| Compound | Case | Functional | Remark | Formed Ni-N bond length in the final state (FS) [Å] |
|---|---|---|---|---|
| β-Si3N4(0001) bearing 6.0 NH2 groups and 6.0 NH groups per nm² | reaction N-H* + NiCp2 → N-Ni(C5H5)* + CpH (first ligand exchange), 1.50 nm² surface cell | r²SCAN+rVV10 | a second program differs on some of this step's energies | 1.79 |